Relaxed structures from a DFT study of interstitial H near the interface of amorphous Al2O3 on SnO(001)

They can include metastable forms and reference structures, such as a clean host or a free molecule. Learned potentials proposed many of the starting structures, and made any amorphous part.

A periodic cell (Al50HO123Sn48, charge -1), relaxed in r2SCAN+rVV10:
222
Lattice="10.7281 0 0 0 10.7281 0 0 0 28.4067" pbc="T T T"
Sn 7.2 1.92 1.69
Sn 1.869 2.001 1.729
Sn 4.59 4.565 1.688
Sn 10.007 4.711 1.66
Sn 7.163 7.328 1.666
Sn 9.759 10.105 1.673
Sn 1.836 7.408 1.843
Sn 4.357 9.945 1.879
O 8.653 3.338 2.733
O 5.768 0.525 2.817
O 0.414 0.724 2.813
O 5.931 5.894 2.84
O 3.241 5.979 2.774
O 8.613 6.025 2.785
O 8.422 8.713 2.841
O 0.368 8.783 2.823
O 5.965 3.209 2.916
O 3.292 3.295 2.948
O 0.598 3.407 2.902
O 0.575 6.098 2.926
O 5.73 8.567 2.865
O 3.076 0.621 2.994
O 8.437 0.678 2.99
O 3.047 8.636 3.133
Sn 9.885 2.042 4.004
Sn 7.308 4.618 3.964
Sn 1.925 4.671 4.044
Sn 9.826 7.391 3.992
Sn 7.122 9.992 4.035
Sn 4.554 1.933 4.074
Sn 4.531 7.216 4.061
Sn 1.67 10.076 4.094
Sn 1.924 1.896 6.537
Sn 7.278 1.865 6.527
Sn 4.615 4.513 6.539
Sn 9.984 4.603 6.521
Sn 7.176 7.228 6.517
Sn 1.815 7.259 6.534
Sn 4.456 9.882 6.533
Sn 9.822 9.967 6.521
O 5.866 0.478 7.568
O 0.504 0.58 7.591
O 8.69 3.237 7.641
O 3.22 5.869 7.593
O 8.587 5.923 7.628
O 0.399 8.627 7.639
O 3.179 0.51 7.724
O 3.326 3.183 7.715
O 6.002 3.169 7.697
O 0.637 3.268 7.652
O 5.912 5.848 7.697
O 0.544 5.949 7.731
O 5.763 8.523 7.651
O 3.088 8.556 7.736
O 8.455 8.6 7.654
O 8.546 0.562 7.759
Sn 4.62 1.82 8.839
Sn 9.966 1.903 8.816
Sn 7.305 4.545 8.825
Sn 1.936 4.566 8.829
Sn 4.499 7.189 8.828
Sn 9.855 7.272 8.817
Sn 1.777 9.931 8.828
Sn 7.146 9.902 8.821
Sn 10.027 4.429 11.274
Sn 1.896 7.141 11.292
Sn 7.045 7.16 11.341
Sn 9.819 9.972 11.29
Sn 7.324 1.746 11.364
Sn 2.049 1.758 11.35
Sn 4.734 4.339 11.379
Sn 4.523 9.833 11.414
O 6.064 0.279 12.264
O 0.576 0.497 12.324
O 3.228 5.74 12.345
O 8.574 5.833 12.326
O 0.31 8.534 12.34
O 0.769 3.172 12.382
O 6.21 3.179 12.399
O 8.851 3.147 12.505
O 0.54 5.856 12.463
O 8.384 8.493 12.483
O 3.443 3.068 12.609
O 5.896 5.781 12.557
O 3.003 8.394 12.608
O 5.691 8.43 12.575
O 3.247 0.338 12.662
O 8.653 0.465 12.657
Sn 9.816 7.175 13.321
Sn 2.011 4.436 13.562
Sn 7.362 4.421 13.629
Sn 10.105 1.826 13.676
Sn 4.442 7.06 13.711
Sn 1.716 9.815 13.665
Sn 7.142 9.88 13.659
Sn 4.068 1.7 14.165
H 2.282 1.757 14.657
O 10.441 4.61 15.597
Al 10.354 6.572 15.843
O 1.459 6.314 16.041
O 3.051 8.853 16.42
Al 1.345 4.575 16.477
O 0.058 8.248 16.651
O 8.9 6.109 16.899
Al 1.834 7.77 16.923
O 2.569 3.576 17.09
Al 9.492 4.433 17.069
O 8.846 0.105 17.301
O 0.523 1.682 17.332
O 8.59 3.025 17.567
Al 9.828 9.348 17.612
Al 3.83 9.845 17.574
O 5.756 4.087 17.662
Al 2.151 2.07 17.805
O 3.355 0.764 17.889
Al 9.651 1.582 17.871
O 0.241 4.754 18.029
O 8.27 8.594 17.956
O 5.611 9.46 17.971
Al 7.291 10.267 18.159
Al 6.918 3.029 18.354
Al 8.32 6.898 18.359
O 4.333 6.734 18.48
O 1.689 7.157 18.634
O 6.661 1.287 18.685
O 6.722 6.687 18.91
Al 5.692 5.196 19.003
Al 5.497 7.955 18.96
O 3.018 9.371 19.099
O 10.665 9.488 19.191
Al 0.452 5.959 19.332
O 9.529 1.294 19.595
O 9.415 6.241 19.574
O 2.16 1.991 19.679
Al 3.185 6.209 19.67
Al 2.972 0.332 19.808
O 7.042 4.129 19.79
Al 1.53 8.631 19.909
O 7.63 10.167 19.953
O 1.84 5.068 20.188
O 4.52 5.194 20.421
Al 9.489 10.139 20.428
Al 6.385 0.832 20.451
O 4.521 0.631 20.646
O 5.636 8.445 20.695
Al 2.052 3.36 20.797
O 0.497 7.333 20.764
O 2.948 7.4 21.022
Al 9.939 2.083 21.063
O 1.838 10.048 21.078
Al 9.375 6.74 21.345
O 8.896 8.527 21.295
O 6.2 2.346 21.415
Al 7.181 9.054 21.518
O 0.531 3.107 21.598
Al 7.203 3.937 21.557
O 10.013 0.456 21.82
O 3.517 3.216 21.798
O 8.804 3.203 21.822
O 7.821 5.857 21.884
Al 4.408 7.968 21.896
Al 4.579 1.84 21.959
O 6.814 0.001 22.095
Al 1.44 6.476 22.055
Al 4.295 4.892 22.21
O 10.534 5.639 22.342
O 4.941 6.542 22.724
Al 2.046 9.529 22.733
Al 10.065 3.958 22.919
O 2.581 5.333 22.888
O 5.971 4.371 23.002
O 3.808 9.26 22.954
Al 6.686 6.391 23.133
O 6.868 8.284 23.086
O 1.443 7.894 23.218
Al 10.459 0.619 23.529
Al 7.348 0.647 23.607
O 4.341 1.119 23.55
O 1.317 10.658 23.841
O 10.444 2.336 23.927
O 7.248 2.306 24.112
O 8.911 10.715 24.12
O 9.071 4.443 24.337
Al 4.621 10.016 24.35
O 3.951 3.711 24.641
Al 2.608 4.862 24.617
Al 5.82 3.393 24.664
O 7.107 6.665 24.84
O 6.372 10.435 24.814
Al 1.399 7.486 24.925
Al 6.892 8.477 24.892
Al 3.69 1.867 25.092
O 1.027 4.333 25.19
O 5.093 8.439 25.24
Al 8.347 3.018 25.415
O 2.841 6.474 25.395
O 10.624 6.758 25.451
Al 0.443 2.576 25.573
O 3.56 10.648 25.633
O 2.052 1.871 25.7
Al 10.043 5.063 25.697
Al 1.643 0.034 25.819
O 1.384 8.946 25.812
O 5.253 2.074 25.878
O 6.941 4.057 25.891
Al 9.056 10.632 25.911
O 10.652 0.624 25.982
O 8.43 8.895 26.023
Al 7.022 5.741 26.341
Al 4.275 7.237 26.279
Al 6.28 0.78 26.416
O 7.983 1.223 26.405
O 9.808 3.357 26.445
Al 9.55 7.581 26.67
O 8.729 6.004 26.852
O 5.494 6.244 26.97
O 3.387 8.267 27.417
Al 3.849 10.021 27.401
Al 1.566 8.704 27.606
O 5.494 10.534 27.572
O 2.094 10.427 27.696
O 10.643 8.167 27.883

A periodic cell (Al50HO123Sn48, charge -1), relaxed in r2SCAN+rVV10:
222
Lattice="10.7281 0 0 0 10.7281 0 0 0 28.4067" pbc="T T T"
Sn 7.125 2.05 1.637
Sn 9.985 4.842 1.625
Sn 7.163 7.461 1.622
Sn 9.75 10.211 1.643
Sn 1.799 2.169 1.706
Sn 4.539 4.748 1.656
Sn 1.836 7.584 1.877
Sn 4.317 10.11 1.858
O 8.584 3.447 2.657
O 5.702 0.683 2.827
O 0.352 0.873 2.784
O 5.924 6.048 2.808
O 8.61 6.135 2.76
O 3.24 6.176 2.793
O 5.734 8.725 2.808
O 8.425 8.818 2.826
O 8.378 0.782 2.902
O 5.896 3.363 2.867
O 3.215 3.486 2.909
O 0.532 3.552 2.922
O 0.568 6.244 2.897
O 0.369 8.934 2.854
O 3.015 0.815 2.953
O 3.047 8.832 3.158
Sn 7.276 4.745 3.913
Sn 4.489 2.114 4.039
Sn 9.803 2.172 3.957
Sn 1.882 4.835 4.036
Sn 4.55 7.393 4.045
Sn 9.807 7.513 3.978
Sn 7.095 10.121 3.991
Sn 1.641 10.266 4.088
Sn 7.182 2.003 6.503
Sn 1.823 2.166 6.5
Sn 4.582 4.736 6.497
Sn 9.95 4.757 6.486
Sn 7.203 7.369 6.47
Sn 1.833 7.528 6.49
Sn 4.432 10.12 6.489
Sn 9.793 10.131 6.49
O 0.413 0.817 7.537
O 3.242 6.162 7.538
O 5.794 8.709 7.546
O 5.779 0.653 7.637
O 3.1 0.805 7.618
O 8.604 3.347 7.568
O 8.6 6.036 7.614
O 0.557 6.175 7.615
O 8.476 8.712 7.638
O 0.421 8.863 7.645
O 8.454 0.666 7.709
O 5.91 3.336 7.673
O 0.551 3.494 7.726
O 3.229 3.48 7.673
O 5.931 6.019 7.664
O 3.11 8.851 7.719
Sn 4.506 2.054 8.811
Sn 9.872 2.065 8.79
Sn 7.274 4.687 8.784
Sn 1.905 4.85 8.785
Sn 4.53 7.432 8.766
Sn 9.873 7.439 8.781
Sn 7.115 10.033 8.79
Sn 1.754 10.209 8.789
Sn 9.99 4.617 11.248
Sn 1.943 7.563 11.19
Sn 1.865 2.142 11.348
Sn 4.658 4.69 11.263
Sn 7.175 7.255 11.31
Sn 7.226 1.865 11.38
Sn 4.434 10.075 11.383
Sn 9.843 10.105 11.364
O 3.463 6.327 11.983
O 0.496 6.261 12.06
O 0.434 0.821 12.35
O 8.658 3.189 12.403
O 8.648 5.853 12.402
O 5.802 8.614 12.401
O 3.119 0.822 12.489
O 5.984 3.213 12.514
O 3.335 3.493 12.515
O 6.002 5.878 12.513
O 8.476 8.499 12.537
O 5.788 0.547 12.552
O 8.452 0.477 12.583
O 0.589 3.484 12.626
O 0.387 8.882 12.605
O 3.084 8.868 12.636
Sn 9.957 7.27 13.355
Sn 7.322 4.55 13.634
Sn 4.474 7.31 13.582
Sn 4.544 2.033 13.696
Sn 9.955 2.054 13.707
Sn 1.997 4.775 13.652
Sn 7.114 9.899 13.666
Sn 1.764 10.217 13.715
H 1.957 3.423 15.18
O 10.428 4.478 15.62
Al 10.424 6.368 15.88
O 1.499 6.043 16.188
O 3.042 8.687 16.456
Al 1.375 4.262 16.632
O 0.116 8.062 16.667
O 8.904 5.983 16.903
Al 1.883 7.547 16.978
Al 9.457 4.295 17.076
O 0.589 1.732 17.323
O 8.933 10.685 17.308
O 8.588 2.854 17.54
O 2.619 3.606 17.649
O 5.808 3.949 17.63
Al 9.876 9.17 17.625
Al 3.824 9.696 17.604
Al 9.716 1.462 17.863
O 8.292 8.457 17.949
O 3.333 0.607 17.958
Al 2.201 1.973 17.991
O 5.623 9.316 17.979
O 0.157 4.561 18.098
Al 7.332 10.117 18.163
Al 6.937 2.874 18.349
Al 8.319 6.759 18.366
O 4.329 6.568 18.487
O 6.683 1.129 18.683
O 1.694 6.963 18.689
O 6.716 6.546 18.901
Al 5.69 5.044 18.984
Al 5.481 7.806 18.967
O 3.052 9.18 19.136
O 10.699 9.32 19.207
Al 0.43 5.777 19.371
O 9.592 1.157 19.583
O 9.402 6.12 19.596
Al 3.171 5.999 19.661
O 2.127 1.753 19.82
O 7.047 3.977 19.785
Al 2.976 0.122 19.881
Al 1.558 8.429 19.948
O 7.663 10.023 19.957
O 1.806 4.915 20.283
O 4.522 5.014 20.417
Al 9.518 9.976 20.438
Al 6.402 0.674 20.453
O 4.542 0.459 20.668
O 5.646 8.295 20.702
O 0.49 7.173 20.805
Al 2.053 3.194 20.856
O 2.954 7.218 21.024
Al 9.956 1.935 21.069
O 1.85 9.848 21.111
O 8.908 8.383 21.316
O 6.215 2.192 21.411
Al 9.386 6.596 21.37
Al 7.192 8.901 21.528
Al 7.21 3.788 21.552
O 0.534 2.948 21.661
O 10.022 0.308 21.824
O 8.808 3.048 21.826
O 3.535 3.057 21.825
O 7.828 5.702 21.893
Al 4.409 7.804 21.892
Al 4.599 1.682 21.968
Al 1.449 6.283 22.064
O 6.831 10.576 22.099
Al 4.308 4.733 22.216
O 10.529 5.479 22.371
O 4.955 6.383 22.719
Al 2.05 9.341 22.768
Al 10.06 3.8 22.94
O 2.602 5.168 22.92
O 5.98 4.209 23.01
O 3.817 9.092 22.965
Al 6.694 6.236 23.139
O 6.879 8.128 23.096
O 1.461 7.706 23.245
Al 10.465 0.465 23.533
Al 7.365 0.49 23.612
O 4.362 0.96 23.558
O 1.318 10.492 23.853
O 10.423 2.175 23.963
O 7.261 2.147 24.127
O 8.925 10.552 24.129
Al 4.637 9.857 24.35
O 9.078 4.29 24.364
Al 2.627 4.701 24.646
Al 5.835 3.233 24.674
O 3.969 3.551 24.668
O 7.113 6.506 24.847
O 6.388 10.277 24.816
Al 6.903 8.32 24.9
Al 1.419 7.318 24.956
Al 3.706 1.709 25.098
O 1.04 4.175 25.215
O 5.105 8.284 25.252
Al 8.362 2.86 25.43
O 2.861 6.312 25.435
O 10.641 6.599 25.488
Al 0.45 2.417 25.595
O 3.575 10.494 25.631
O 2.062 1.713 25.691
Al 10.057 4.906 25.72
O 1.408 8.787 25.831
Al 1.653 10.608 25.82
O 5.268 1.909 25.892
O 6.95 3.9 25.907
Al 9.071 10.473 25.919
O 10.664 0.466 26.004
O 8.437 8.738 26.03
Al 7.033 5.586 26.348
Al 4.292 7.095 26.309
Al 6.298 0.615 26.414
O 7.999 1.063 26.418
O 9.819 3.204 26.474
Al 9.556 7.433 26.688
O 8.731 5.856 26.874
O 5.52 6.108 26.999
O 3.409 8.134 27.45
Al 3.861 9.887 27.395
Al 1.569 8.585 27.635
O 5.522 10.36 27.571
O 2.107 10.307 27.688
O 10.635 8.051 27.897

A periodic cell (Al50HO123Sn48, charge -1), relaxed in r2SCAN+rVV10:
222
Lattice="10.7281 0 0 0 10.7281 0 0 0 28.4067" pbc="T T T"
Sn 1.829 2.031 1.73
Sn 7.16 1.967 1.68
Sn 4.547 4.613 1.681
Sn 9.975 4.744 1.656
Sn 7.172 7.377 1.656
Sn 9.771 10.134 1.675
Sn 1.84 7.442 1.863
Sn 4.355 9.986 1.882
O 8.599 3.379 2.729
O 5.748 0.577 2.831
O 0.397 0.751 2.841
O 5.916 5.946 2.806
O 3.228 6.019 2.809
O 8.599 6.065 2.789
O 0.39 8.813 2.841
O 8.446 8.75 2.845
O 3.234 3.334 2.937
O 5.91 3.262 2.903
O 0.543 3.433 2.905
O 0.562 6.123 2.912
O 5.756 8.623 2.862
O 3.059 0.66 2.982
O 8.419 0.717 2.952
O 3.07 8.674 3.142
Sn 9.844 2.076 4.001
Sn 1.885 4.699 4.047
Sn 7.27 4.665 3.95
Sn 9.827 7.421 3.994
Sn 7.128 10.036 4.027
Sn 4.517 1.983 4.068
Sn 4.547 7.263 4.062
Sn 1.676 10.114 4.104
Sn 1.873 1.946 6.517
Sn 7.228 1.928 6.503
Sn 4.565 4.586 6.512
Sn 9.934 4.635 6.502
Sn 1.857 7.307 6.512
Sn 7.22 7.293 6.5
Sn 4.504 9.955 6.515
Sn 9.865 9.997 6.503
O 0.504 0.607 7.609
O 5.863 0.559 7.609
O 0.548 3.294 7.646
O 8.6 3.282 7.629
O 3.22 5.937 7.628
O 5.906 5.927 7.629
O 8.582 5.964 7.637
O 5.852 8.614 7.639
O 0.481 8.66 7.622
O 3.183 0.581 7.665
O 8.539 0.602 7.674
O 5.915 3.246 7.66
O 3.236 3.258 7.678
O 0.545 5.976 7.655
O 3.174 8.616 7.694
O 8.535 8.642 7.655
Sn 4.559 1.902 8.814
Sn 9.918 1.937 8.795
Sn 1.881 4.617 8.809
Sn 7.257 4.604 8.795
Sn 4.545 7.265 8.803
Sn 9.905 7.307 8.8
Sn 1.828 9.979 8.806
Sn 7.196 9.968 8.8
Sn 7.211 7.215 11.24
Sn 1.902 1.876 11.276
Sn 7.327 1.894 11.273
Sn 4.609 4.536 11.274
Sn 9.992 4.464 11.261
Sn 1.923 7.171 11.316
Sn 4.55 9.885 11.293
Sn 9.988 9.946 11.256
O 0.443 5.942 12.244
O 0.489 3.078 12.292
O 0.619 0.469 12.368
O 5.978 0.519 12.369
O 8.641 0.51 12.403
O 3.319 3.122 12.417
O 5.954 3.202 12.399
O 5.9 5.898 12.383
O 8.526 5.887 12.391
O 0.552 8.555 12.447
O 5.952 8.591 12.416
O 8.624 8.551 12.418
O 3.286 0.496 12.454
O 8.592 3.214 12.489
O 3.233 5.882 12.494
O 3.247 8.556 12.491
Sn 9.926 7.167 13.311
Sn 7.292 9.929 13.548
Sn 4.676 1.805 13.585
Sn 10.019 1.906 13.587
Sn 7.218 4.543 13.613
Sn 4.627 7.228 13.646
Sn 1.908 9.93 13.617
Sn 2.65 4.418 13.957
H 4.426 4.532 14.41
O 10.382 4.553 15.629
Al 10.326 6.508 15.847
O 1.428 6.234 16.081
Al 1.267 4.493 16.517
O 3.027 8.765 16.464
O 0.033 8.191 16.665
O 8.863 6.07 16.918
Al 1.799 7.697 16.955
O 2.511 3.503 17.112
Al 9.433 4.391 17.1
O 8.815 0.052 17.322
O 0.493 1.612 17.34
O 8.547 2.969 17.585
Al 9.804 9.295 17.63
Al 3.795 9.777 17.604
O 5.718 4.031 17.697
Al 2.114 2.001 17.846
O 3.312 0.693 17.924
Al 9.619 1.53 17.885
O 8.243 8.547 17.98
O 5.583 9.406 17.995
O 0.185 4.684 18.068
Al 7.264 10.213 18.187
Al 6.882 2.975 18.384
Al 8.29 6.852 18.384
O 4.305 6.674 18.512
O 6.629 1.231 18.712
O 1.655 7.095 18.666
O 6.693 6.638 18.936
Al 5.662 5.147 19.032
Al 5.464 7.902 18.988
O 3.002 9.303 19.139
O 10.64 9.433 19.212
Al 0.418 5.898 19.363
O 9.506 1.247 19.612
O 9.383 6.195 19.599
O 2.126 1.93 19.713
Al 3.155 6.151 19.701
Al 2.945 0.267 19.84
O 7.018 4.08 19.816
Al 1.502 8.572 19.937
O 7.606 10.116 19.979
O 1.811 5.007 20.209
Al 6.356 0.779 20.478
O 4.493 5.141 20.454
Al 9.465 10.087 20.45
O 4.493 0.578 20.674
O 5.609 8.393 20.722
Al 2.024 3.303 20.827
O 0.467 7.278 20.795
Al 9.909 2.034 21.082
O 2.917 7.341 21.054
O 1.806 9.991 21.105
O 8.871 8.477 21.32
O 6.172 2.296 21.438
Al 9.348 6.69 21.372
Al 7.156 9.004 21.543
O 0.501 3.055 21.624
Al 7.175 3.888 21.582
O 9.986 0.409 21.839
O 3.488 3.163 21.827
O 8.775 3.152 21.847
O 7.794 5.808 21.91
Al 4.38 7.915 21.922
Al 4.552 1.79 21.984
Al 1.41 6.426 22.089
O 6.788 10.679 22.119
Al 4.267 4.84 22.242
O 10.505 5.587 22.369
O 4.914 6.491 22.754
Al 2.019 9.477 22.761
Al 10.037 3.906 22.946
O 2.553 5.282 22.918
O 5.945 4.32 23.027
O 3.781 9.21 22.978
O 6.843 8.235 23.11
Al 6.66 6.343 23.159
O 1.415 7.844 23.249
Al 10.435 0.573 23.548
Al 7.327 0.599 23.629
O 4.318 1.07 23.575
O 1.292 10.61 23.865
O 10.418 2.288 23.954
O 7.224 2.258 24.137
O 8.89 10.668 24.143
O 9.047 4.394 24.365
Al 4.599 9.968 24.371
Al 2.584 4.814 24.648
Al 5.797 3.345 24.688
O 3.928 3.664 24.665
O 6.351 10.388 24.834
O 7.085 6.617 24.864
Al 6.87 8.43 24.916
Al 1.377 7.439 24.957
Al 3.667 1.819 25.115
O 1.004 4.285 25.222
O 5.072 8.392 25.261
Al 8.323 2.97 25.441
O 2.819 6.427 25.425
O 10.602 6.709 25.48
Al 0.418 2.526 25.601
O 2.03 1.823 25.722
Al 10.02 5.014 25.725
O 3.538 10.601 25.655
O 1.363 8.9 25.841
Al 1.621 10.715 25.845
O 5.23 2.026 25.902
O 6.916 4.01 25.916
Al 9.036 10.585 25.933
O 10.63 0.578 26.011
O 8.408 8.848 26.046
Al 4.256 7.194 26.305
Al 6.261 0.732 26.432
O 7.963 1.177 26.426
Al 7 5.694 26.365
O 9.784 3.309 26.473
Al 9.527 7.535 26.698
O 8.704 5.957 26.879
O 5.476 6.202 26.997
O 3.371 8.227 27.442
Al 3.831 9.98 27.423
Al 1.546 8.663 27.638
O 5.482 10.48 27.586
O 2.075 10.387 27.72
O 10.62 8.123 27.909

A periodic cell (Al50HO123Sn48, charge -1), relaxed in r2SCAN+rVV10:
222
Lattice="10.7281 0 0 0 10.7281 0 0 0 28.4067" pbc="T T T"
Sn 1.751 2.021 1.719
Sn 7.085 1.958 1.682
Sn 4.544 4.618 1.681
Sn 9.962 4.717 1.65
Sn 7.153 7.367 1.658
Sn 9.691 10.104 1.668
Sn 1.831 7.431 1.847
Sn 4.291 9.993 1.883
O 8.556 3.353 2.694
O 0.294 0.729 2.821
O 5.928 5.949 2.825
O 3.242 6.023 2.802
O 8.612 6.043 2.776
O 5.708 8.626 2.836
O 0.345 8.784 2.802
O 5.65 0.587 2.853
O 8.32 0.69 2.942
O 3.191 3.331 2.884
O 5.869 3.266 2.934
O 0.499 3.41 2.938
O 0.577 6.099 2.903
O 8.399 8.727 2.88
O 2.957 0.656 2.97
O 3.026 8.681 3.142
Sn 9.768 2.054 3.993
Sn 1.873 4.688 4.038
Sn 7.264 4.652 3.954
Sn 9.812 7.398 3.989
Sn 7.052 10.023 4.035
Sn 4.438 1.988 4.066
Sn 4.524 7.268 4.061
Sn 1.596 10.099 4.089
Sn 1.769 1.932 6.521
Sn 7.117 1.904 6.524
Sn 4.587 4.575 6.531
Sn 9.947 4.615 6.509
Sn 1.818 7.293 6.522
Sn 7.172 7.27 6.526
Sn 4.356 9.938 6.538
Sn 9.712 9.972 6.513
O 5.685 0.547 7.627
O 0.327 0.595 7.597
O 3.212 3.243 7.611
O 8.576 3.251 7.564
O 3.251 5.933 7.598
O 8.613 5.944 7.616
O 0.362 8.639 7.588
O 5.728 8.585 7.616
O 3 0.563 7.693
O 8.362 0.57 7.705
O 0.525 3.278 7.72
O 5.939 5.903 7.708
O 0.577 5.956 7.7
O 8.415 8.62 7.715
O 5.892 3.227 7.754
O 3.051 8.61 7.757
Sn 4.445 1.89 8.835
Sn 9.81 1.916 8.799
Sn 1.9 4.599 8.817
Sn 7.283 4.575 8.819
Sn 4.494 7.249 8.83
Sn 9.861 7.288 8.813
Sn 7.04 9.943 8.831
Sn 1.666 9.963 8.814
Sn 1.76 1.823 11.288
Sn 9.959 4.429 11.265
Sn 1.897 7.185 11.305
Sn 9.627 9.921 11.322
Sn 7.155 1.877 11.415
Sn 4.72 4.497 11.388
Sn 7.163 7.129 11.384
Sn 4.347 9.867 11.384
O 8.749 3.014 12.241
O 8.773 5.919 12.188
O 0.255 0.514 12.346
O 3.303 3.137 12.334
O 0.31 8.537 12.333
O 3.337 5.85 12.386
O 2.925 0.489 12.521
O 5.611 0.46 12.518
O 0.634 3.171 12.545
O 0.699 5.861 12.505
O 5.707 8.541 12.464
O 8.276 0.416 12.566
O 3 8.533 12.601
O 8.38 8.485 12.634
O 5.939 3.109 12.715
O 5.996 5.87 12.664
Sn 9.883 7.135 13.347
Sn 9.831 1.891 13.628
Sn 2.041 4.459 13.559
Sn 1.587 9.906 13.622
Sn 4.386 1.802 13.696
Sn 4.471 7.193 13.725
Sn 6.971 9.861 13.689
Sn 6.607 4.494 14.246
H 4.828 4.548 14.64
O 10.525 4.57 15.607
Al 10.428 6.529 15.851
O 1.537 6.276 16.051
O 3.098 8.832 16.425
Al 1.422 4.542 16.496
O 0.124 8.203 16.661
O 8.97 6.066 16.907
Al 1.899 7.736 16.933
O 2.635 3.533 17.11
Al 9.565 4.392 17.07
O 8.915 0.064 17.306
O 0.604 1.628 17.314
O 8.671 2.982 17.577
O 5.871 4.068 17.639
Al 9.895 9.306 17.62
Al 3.893 9.81 17.579
Al 2.22 2.03 17.827
O 3.423 0.726 17.915
Al 9.733 1.537 17.867
O 0.309 4.715 18.04
O 8.335 8.555 17.96
O 5.677 9.424 17.975
Al 7.359 10.229 18.164
Al 7.003 2.993 18.363
Al 8.387 6.857 18.364
O 4.401 6.693 18.479
O 1.757 7.116 18.643
O 6.729 1.253 18.691
O 6.788 6.652 18.915
Al 5.762 5.16 19
Al 5.56 7.919 18.964
O 3.091 9.326 19.108
O 0.005 9.447 19.197
Al 0.516 5.921 19.342
O 9.612 1.256 19.594
O 9.478 6.202 19.582
O 2.216 1.95 19.695
Al 3.25 6.17 19.671
Al 3.038 0.288 19.817
O 7.1 4.09 19.798
Al 1.599 8.589 19.916
O 7.699 10.133 19.958
O 1.904 5.03 20.197
O 4.585 5.151 20.417
Al 9.558 10.1 20.434
Al 6.448 0.795 20.457
O 4.585 0.593 20.654
O 5.7 8.41 20.697
Al 2.114 3.322 20.808
O 0.561 7.294 20.77
O 3.013 7.361 21.025
Al 10.004 2.045 21.067
O 1.901 10.008 21.083
O 8.96 8.489 21.301
O 6.263 2.309 21.422
Al 9.437 6.701 21.352
Al 7.245 9.018 21.523
O 0.593 3.071 21.608
Al 7.263 3.9 21.565
O 10.073 0.419 21.826
O 3.581 3.179 21.803
O 8.866 3.165 21.823
O 7.883 5.818 21.89
Al 4.471 7.934 21.899
Al 4.641 1.803 21.966
Al 1.503 6.437 22.061
O 6.875 10.692 22.099
Al 4.358 4.856 22.21
O 10.595 5.602 22.349
O 5.003 6.505 22.721
Al 2.105 9.491 22.739
Al 10.123 3.92 22.925
O 2.645 5.296 22.893
O 6.029 4.334 23.007
O 3.868 9.225 22.958
Al 6.746 6.354 23.136
O 6.927 8.247 23.09
O 1.504 7.855 23.223
Al 10.514 0.583 23.537
Al 7.402 0.611 23.613
O 4.401 1.084 23.556
O 1.375 10.623 23.843
O 10.498 2.301 23.932
O 7.304 2.27 24.119
O 8.965 10.679 24.125
O 9.126 4.407 24.341
Al 4.677 9.98 24.357
O 4.01 3.674 24.65
Al 2.668 4.826 24.623
Al 5.876 3.355 24.671
O 7.161 6.628 24.843
O 6.428 10.399 24.819
Al 1.456 7.449 24.931
Al 6.946 8.441 24.896
Al 3.748 1.83 25.099
O 1.083 4.3 25.192
O 5.147 8.402 25.243
Al 8.402 2.983 25.421
O 2.897 6.438 25.403
O 10.679 6.723 25.456
Al 0.499 2.542 25.577
O 3.616 10.614 25.638
O 2.108 1.837 25.701
Al 10.098 5.028 25.7
Al 1.698 -0.001 25.82
O 1.441 8.911 25.813
O 5.31 2.035 25.887
O 6.996 4.022 25.897
Al 9.11 10.595 25.915
O 10.705 0.589 25.979
O 8.48 8.859 26.022
Al 7.075 5.706 26.345
Al 4.329 7.207 26.29
Al 6.335 0.74 26.426
O 8.038 1.186 26.414
O 9.864 3.323 26.45
Al 9.6 7.549 26.67
O 8.781 5.971 26.856
O 5.55 6.213 26.977
O 3.438 8.238 27.427
Al 3.898 9.993 27.412
Al 1.613 8.678 27.61
O 5.549 10.487 27.578
O 2.139 10.402 27.69
O 10.685 8.149 27.88
